First-principles data

the elementary step CHCHC* + O* → CCHC* + OH* on Ru(0001) was studied in harmonic transition-state theory on RPBE//rev-vdW-DF2, where its log10 of the forward rate constant in s⁻¹ (200 °C, per site at unit coverages) equals -3.9, its log10 of the forward rate constant in s⁻¹ (300 °C, per site at unit coverages) equals -0.9, its log10 of the forward rate constant in s⁻¹ (400 °C, per site at unit coverages) equals 1.3 and its log10 of the backward rate constant in s⁻¹ (300 °C, per site at unit coverages) equals 5.6.

Within harmonic transition-state theory on rev-vdW-DF2, the reaction Al(N(CH3)2)(C2H5)2* → Al(N(CH3)2)(C2H5)* + C2H5* on Al-terminated Al3Ti(110) (remark: this method missed its lab check on barriers; the saddle is mainly another motion than the bond's breaking) is found to have a log10 of the forward rate constant in s⁻¹ (200 °C) of 9.7, a log10 of the forward rate constant in s⁻¹ (300 °C) of 10.0, a log10 of the forward rate constant in s⁻¹ (400 °C) of 10.3, a log10 of the backward rate constant in s⁻¹ (300 °C, per site at unit coverages) of 7.7 and a log10 of the reaction probability per collision from the gas (300 °C) of 0.0.

Within harmonic transition-state theory on r²SCAN+rVV10//rev-vdW-DF2, the reaction Mo(N(CH3)2)4* → Mo(N(CH3)2)3* + N(CH3)2* on Mo(110) precovered with 11.4 H per nm² (in-plane cell area 1.75 nm²) (remark: the same calculation in rev-vdW-DF2 missed its lab check on clean surfaces' barriers; may be too fast, as any rise to the separated fragments isn't counted) is found to have a log10 of the forward rate constant in s⁻¹ (200 °C) of 10.4, a log10 of the forward rate constant in s⁻¹ (300 °C) of 10.7, a log10 of the forward rate constant in s⁻¹ (400 °C) of 10.9 and a log10 of the reaction probability per collision from the gas (300 °C, if the layer doesn't block it) of 0.0.

Within harmonic transition-state theory on rev-vdW-DF2, the reaction Mo((CH3)3CN)(N(CH3)2)* → Mo(N(CH3)2)* + (CH3)3CN* on Si-terminated tetragonal MoSi2(112) (remark: this method missed its lab check on barriers; an earlier saddle may be higher; the saddle is mainly another motion than the bond's breaking) is found to have a log10 of the forward rate constant in s⁻¹ (200 °C) of -1.9, a log10 of the forward rate constant in s⁻¹ (300 °C) of 0.6, a log10 of the forward rate constant in s⁻¹ (400 °C) of 2.4 and a log10 of the backward rate constant in s⁻¹ (300 °C, per site at unit coverages) of 1.8.

Ta(C2H5)F4(ads) → Ta(C2H4)F4(ads) + H(ads) on Al-terminated Al3Ta(110) was studied in harmonic transition-state theory on r²SCAN+rVV10//rev-vdW-DF2 (remark: the same calculation in rev-vdW-DF2 missed its lab check on barriers; the barrier may be too low, as DFT didn't follow the whole path), where its log10 of the forward rate constant in s⁻¹ (200 °C) equals 4.7, its log10 of the forward rate constant in s⁻¹ (300 °C) equals 6.1, its log10 of the forward rate constant in s⁻¹ (400 °C) equals 7.0 and its log10 of the backward rate constant in s⁻¹ (300 °C, per site at unit coverages) equals 8.3.

SiH3OC(CH3)(CHC(CH3)(O))(a) → SiH2OC(CH3)(CHC(CH3)(O))(a) + H(a) on iridium(211) was studied in harmonic transition-state theory on rev-vdW-DF2 (remark: this method missed its lab check on barriers; a lower, chelated state may have been missed; it probably has a faster way to split; the saddle is mainly another motion than the bond's breaking), where its log10 of the forward rate constant in s⁻¹ (200 °C) equals 10.3, its log10 of the forward rate constant in s⁻¹ (300 °C) equals 10.6 and its log10 of the forward rate constant in s⁻¹ (400 °C) equals 10.8.

Within harmonic transition-state theory on optB88-vdW//rev-vdW-DF2, the surface reaction cyclo[C(CH2CH3)(SiCl2)CHCHCHCH]* → cyclo[C(CH2CH3)(SiCl)CHCHCHCH]* + Cl* over the Si-terminated (111) plane of CoSi2 (remark: the same calculation in rev-vdW-DF2 missed its lab check on barriers) is found to have a log10 of the forward rate constant in s⁻¹ (200 °C) of 11.9, a log10 of the forward rate constant in s⁻¹ (300 °C) of 12.2, a log10 of the forward rate constant in s⁻¹ (400 °C) of 12.4 and a log10 of the backward rate constant in s⁻¹ (300 °C, per site at unit coverages) of 10.9.

H loss from NH3* to give NH2* and H* on the Si-terminated (210) facet of TiSi (axis convention b < c < a) was studied in harmonic transition-state theory on RPBE//rev-vdW-DF2, where its log10 of the forward rate constant in s⁻¹ (200 °C) equals 0.3, its log10 of the forward rate constant in s⁻¹ (300 °C) equals 2.4, its log10 of the forward rate constant in s⁻¹ (400 °C) equals 4.0, its log10 of the backward rate constant in s⁻¹ (300 °C, per site at unit coverages) equals 6.3 and its log10 of the reaction probability per collision from the gas (300 °C) equals -6.9.